First-principles data

When BiGa (I4/m, no. 87) (at 3 GPa) is calculated with PBEsol (remark: doubtful), the N(E) within ~0.2 eV of E_F is 0.455 states/eV per atom. When LiCaGe (P63/mmc, no. 194) is calculated with BEEF-vdW (remark: doubtful), the N(E) within ~0.2 eV of E_F is 0.556 states/eV per atom. We ran PET-OMat-S (machine-learned potential) on FeCa3N3 (Cmcm, no. 63) and found that its bulk modulus B is 83 GPa. When Ti2MoSe3Te3 (P3m1, no. 156) is calculated with rev-vdW-DF2, the heat of formation is -0.73 eV/atom. We ran r²SCAN+rVV10 on GaSbSe (Cm) (at 4 GPa) and found that its unit-cell edge length a is 14.73 angstrom, its lattice constant b is 3.823 angstrom, its unit-cell parameter c is 6.078 angstrom, its ρ is 5.726 g/cm³, its average nearest-neighbor distance is 2.475 angstrom and its shortest Se nearest-neighbour distance is 2.406 angstrom. When Pt4TiZr2Si4 (Immm, no. 71) is calculated with r²SCAN, the mean atomic volume is 16.0 A^3/atom. When BaZrTiO5 (C2/c) (on the lattice of BaZrGeO5) is calculated with r²SCAN, the average nearest-neighbor distance is 1.958 angstrom and the mean bond length between the Ti site and its 4 nearest neighbours is 1.821 angstrom. We ran PBEsol on Rb2Sb2TeSe3 (P1, no. 1) and found that its average electron effective mass is 0.44 mₑ.